DFT results

Formula; Space group; System; Theory; Remark; Result
Ag2Zn3Al2; C2/m; neutral Zn-on-Ag antisite (ZnAg), 28-atom cell, from the pure elements; r²SCAN+D4+SOC; doubtful: it includes the strain energy of another functional's geometry; defect formation enthalpy ΔHf 0.10 eV
Ti4Mn3Ir; Pmmm; -; r²SCAN; doubtful; heat of formation -0.41 eV/atom
Nb4W3Mo2; P-3m1; (10-10) facet, 3.9 Å film; HSE; -; density of states N(E) averaged over approximately EF ± 0.2 eV 0.714 states/eV per atom
SrLa7; Immm; -; PET-OMAD-S (machine-learned potential); "doubtful: it relaxed to a cell whose proportions differ from the given one's by over 8%; without LO-TO splitting"; highest Γ-point phonon frequency 94 cm⁻¹
La2Pt4ZnGa3; P-4m2; -; r²SCAN; -; density of states N(E) averaged over approximately EF ± 0.4 eV 0.623 states/eV per atom
CaAu10Ag2; P-1; neutral Au-on-Ag antisite, 26-atom cell; SOGGA11; -; density of states N(E) averaged over approximately EF ± 0.4 eV 0.256 states/eV per atom
ordered Sr0.5Ca0.5Ag2; C2; -; optPBE-vdW; -; density of states N(E) averaged over approximately EF ± 0.4 eV 0.398 states/eV per atom
ordered W0.25Mo0.75P1.5As0.5; Cm; Sn-for-P substitution (SnP) (site 2 of 6), 1 in 18; HSE; -; substitution energy 2.57 eV
IrAsTe; P21/c; (001) facet, 12.4 Å film; r²SCAN; -; "average nearest-neighbor distance ⟨dNN⟩ 2.479 Å; slab thickness between the outermost nuclei 10.54 Å; minimum nearest-neighbour distance 2.361 Å"
Cr3Rh5; Amm2; -; optB86b-vdW; doubtful: the run may have ended in a false, metastable or unconverged electronic or spin state; maximum local spin moment 0.000 μ_B
Mg2ScAu4Al; R-3m; neutral Au-on-Al antisite (AuAl), 32-atom cell, from the pure elements; r²SCAN; -; defect formation enthalpy ΔHf 0.42 eV
ordered MnAl2.5Ga0.5; Cmmm; -; HISS; doubtful; cell volume per atom 16.1 Å³/atom
orthorhombic AgCNS; Pnnm; Fe substituting for Ag, 1 in 8; r²SCAN; -; substitution energy 0.52 eV
Sc3Pt2Ga3; -; (10-10) thin film, about 12 Å thick (on the ordered crystal's own axes); HISS; -; density of states N(E) averaged over approximately EF ± 0.2 eV 0.414 states/eV per atom
ordered Cs0.25K0.75HfTe2; R3m; -; GGA-PBEsol; -; cell volume per atom 30.7 Å³/atom
Y2C3N6; P-1; Cr-for-Y substitution (CrY), 1 in 6; vdW-DF2; -; "total spin moment ms of the cell 3 μ_B; maximum local spin moment 2.786 μ_B"